DFT results

Compound  System  Theory  Remark  Result
single Sr atom on S-deficient freestanding monolayer 1T-TiS₂, with a closest pair of S atoms removed from the top and bottom surfaces  -  r²SCAN+rVV10  this method missed its lab check; includes a lasting relaxation of the sheet; the empty opening is metastable  adsorption energy at the most stable site, relative to the isolated atom (positive = bound) 4.92 eV; E_TS − E_free atom for penetration through the sheet -2.97 eV; energy relative to bulk Sr at its deepest site -2.94 eV; transition-state energy for passing through the sheet, relative to bulk Sr -0.99 eV; relative energy of the deepest site (zero: adatom on pristine sheet) 0.07 eV; energy difference between the penetration transition state and an adatom on the pristine sheet, positive if the transition state is higher 2.02 eV
bare anatase TiO2(101)  etch step F2(g) → F (on 1 O) + F (on 1 Ti) (F2 breaking its F-F bond), 1.16 nm² cell  transition-state theory on r²SCAN+rVV10  not checked against measurements  log10 of the rate of passage through the TS in s⁻¹ per free site from the gas-phase reactant at 1 Torr and 600 °C 4.5